Computed values

HISS gives a Si vacancy near the SiO2/Si0.75Ge0.25(001) interface (Si0.75Ge0.25 strained to Si) (0.6 Å into the Si0.75Ge0.25 from interface 2, at a site bonded to 2 O + 2 Si) (remark: one site in one model; one charge is only metastable; includes a wider rearrangement of the stack; not converged with the cell's size; the same calculation in HSE06 missed its lab check) a (0/-1) charge transition level above the VBM of Si0.75Ge0.25 of 1.92 eV and a (0/-2) charge transition level above the VBM of Si0.75Ge0.25 of 1.51 eV.